Crystal	Symmetry	Case	Functional	Result
Nb2CSeS	P321	-	r²SCAN+rVV10	volume per atom 17.2 Å³/atom
AlBa2Se3	R-3c	-	r²SCAN+rVV10	D_calc 4.63 g/cm³; energy above the convex hull of competing phases 117 meV/atom; crystal binding energy relative to isolated atoms 4.53 eV/atom
Al2GaGeSiAs3	R3m	-	r2SCAN meta-GGA	B_0 76 GPa
RuRe5N2	Pmm2	rich: N	r2SCAN meta-GGA	surface energy of the easiest face's energetically favored termination at the upper limit of the N chemical potential 1.03 J/m²; N-rich-limit work function ϕ of the energetically favoured termination of the easiest-to-form face 6.34 eV
GaCsTe2	I4/mcm	-	an optimally tuned hybrid with spin-orbit coupling	theoretical energy gap 1.99 eV
NiHfB2O6	Pnn2	-	r²SCAN+U	shear modulus G 65 GPa; Young's modulus of elasticity 169 GPa
ZrBaSe3	Pnma	-	vdW-DF3-opt2	volume per atom 27.0 Å³/atom
Nb8Ca3Sr5Si4O28	P1	-	r2SCAN meta-GGA	ε_elec from r2SCAN 5.60